Computed values

1. Mg1 Ni2 Sb2 Zr1 [R3m]: revTPSS calculated VBM–CBM gap 0.0 eV
2. ZrOTe [P63mc]: HSE06+D3(BJ) calculated VBM–CBM gap 0.0 eV